* W 2-mer on clean Si(100) reconstructed p(2×2) with buckled dimers, putative global minimum, unreacted with the surface: r2SCAN+rVV10 (remark: this method missed its lab check; may include a change of the surface itself; the intact adatom is only metastable; rests on an intact structure that is metastable against reacting with the surface) energy released per atom when isolated adatoms aggregate into the cluster (positive if exothermic) 0.33 eV, E_detach (one atom to an isolated adatom) 0.65 eV
* amorphous mixed oxide of indium, gallium and zinc in the atomic proportions 1:4:1, Ga atom (neighbours O at 1.93, 1.98, 2.00, 2.08 and 2.18 Å; H at 1.63 Å; nearest metal In at 3.12 Å; 1.63 Å from the defect) at interstitial H (charge -1; as H on metal; nearest metals Ga at 1.6 Å, Ga at 1.6 Å, Ga at 2.5 Å, Ga at 3.1 Å and Ga at 3.3 Å): HSE06 on r2SCAN geometries (remark: such values missed their lab check; a learned potential made the glass; usually not the lowest form at this charge; includes a lasting rearrangement of the glass) quadrupole interaction constant C_Q of the ⁷¹Ga nucleus -18.0 MHz, electric field gradient asymmetry parameter 0.62
* Si3Ge (P-4m2) with Ga on 0.521% of the Si sites (1.9×10²⁰ cm⁻³), ordered alloy, periodic array of neutral dopants, site beside 2 Si and 2 Ge, at the undoped r2SCAN lattice, site symmetry mm2, no spin-orbit coupling: LAK on r2SCAN geometries (remark: the same calculation in HSE06 missed its lab check; another form is close in energy, and other methods may prefer it) rigid-band c-axis hole optical mass of the dopant-free host at the same carrier concentration 0.326 m_e, optical (conductivity) effective mass of holes normal to the c axis (undoped host, RBA, same carrier density) 0.330 m_e
* glassy CaMgSi2O6, reaction Ca-O + H2 → Ca-H + H-O of one molecule with one Ca-O bond, at one 2.24 Å bond picked for a low transition state, with the attacked Ca bonded to 5 O, and the leaving O to 1 Si, 1 Mg and 1 Ca at angles of 99° and 107° to the bond, before the molecule comes: r2SCAN+rVV10 (remark: a learned potential made the glass) partial charge of the attacked calcium from Bader analysis 1.61 e, q_Bader(leaving O) -1.60 e
* Pd/Ti(0001) (single adatom, B step, triangular microfacet): DFT (PBEsol) energy change on moving from the terrace to the foot of the step -0.222 eV
* HfF4 adsorbate on the Si termination of HfSi(210) (axis convention b < c < a): detailed balance with unit sticking on RPBE//rev-vdW-DF2 (remark: the same calculation in rev-vdW-DF2 missed its lab check on binding energies) log₁₀ of the desorption rate coefficient in s⁻¹ at 200 °C 6.8, log₁₀ of the desorption rate coefficient in s⁻¹ at 300 °C 8.6, log₁₀ of the desorption rate coefficient in s⁻¹ at 400 °C 9.8
* As vacancy close to the In0.5Ga0.5As(110)/Al2O3 interface, site 3.1 Å inside In0.5Ga0.5As from interface 1, where the upper (110) face of In0.5Ga0.5As meets Al2O3, with 2 Ga and 2 In nearest neighbours: hybrid DFT (HSE06) (remark: one site in one model; a metastable level; this method missed its lab check) (+3/+2) charge transition level above the VBM of In0.5Ga0.5As 0.01 eV, energy from the +3/+2 defect transition level up to the In0.5Ga0.5As CBM 0.51 eV, thermodynamic transition level ε(+3/+2) relative to the valence band maximum of amorphous Al2O3 4.09 eV, thermodynamic transition level (+3/+2), energy below the conduction band minimum of amorphous Al2O3 1.35 eV
* splitting of surface-bound Si3H8 into adsorbed SiH3SiH2SiH2 and one hydrogen adatom on the silicon-terminated (10-12) face of TaSi2 precovered with 6.5 iodine atoms per square nanometer, periodic surface cell of 1.53 square nanometres: optB88-vdW//rev-vdW-DF2 (remark: the same calculation in rev-vdW-DF2 missed its lab check on clean surfaces' barriers; the surface itself rearranges; the search may have missed a lower arrangement of the layer; the barrier may be far too high, as the top wasn't joined to the reactant; no saddle, as the path falls straight to the products; further bonds break past the saddle) maximum energy along the proposed reaction path, relative to the gas-phase reactant 1.63 eV
* S segregated to the Σ3 (112)[1-10] coherent twin STGB in body-centred cubic W, replacing W, 8.13 solute atoms per nm²: PBEsol + SOC + Landauer transport (remark: the same calculation in r2SCAN missed its lab check on pure metals' clean boundaries; the solute changed the boundary's structure; may not be converged) ΔRA relative to the clean boundary 1.21 fΩ m², specific resistance 2.40 fΩ m², mean electron reflectance 65.2 %, specific Landauer conductance (per unit area) 0.2719 ×10¹⁵ S/m²
* indium phosphide (space group F-43m, No. 216), ordered alloy with Si substituting for 1 of 8 In atoms, cell formula In7SiP8, SG F-43m, charge 0, tensile axis [111], other σij = 0: DFT (r2SCAN) (remark: not checked against measurements; earlier instabilities weren't tested) ideal tensile strength (first maximum of the true stress) 11.5 GPa, engineering tensile strain at peak stress 17.5 %, ideal tensile strength change (σ_alloy − σ_host)/σ_host -8.9 %
* bond cleavage in CH3CH2OH* to yield CH3CH2O* and H* on Mo(110) with an acetylacetonate adlayer of 2.3 ligands nm⁻², 1.75 nm² cell, acac: acetylacetonate: harmonic transition-state theory on rev-vdW-DF2 (remark: this method missed its lab check on clean surfaces' barriers; the layer has a lower arrangement that the search missed; the barrier may be too high, as the path starts above the reactants' lowest state) log10(k1/s⁻¹), forward step, T = 200 °C 8.4, log10(k1/s⁻¹), forward step, T = 300 °C 9.2, log10(k1/s⁻¹), forward step, T = 400 °C 9.9, lg(k_rev/s⁻¹) at 300 °C, site-normalised, unit coverages -3.6
* hexagonal La2O3 (space group P-3m1), Cr on La's site, charge -2, spin 5/2, about C1 symmetry, nucleus: O with 1 Cr at 2.03 Å and 3 La at 2.35 to 2.43 Å, 2.03 Å from the atom with the most spin, mean of 2 alike: r2SCAN on HSE06 geometries (remark: this charge is never the stable one; the ground state is unsure) oxygen-17 quadrupole coupling constant (QCC) -1.54 MHz, Voronoi spin population of the atom 0.079 electrons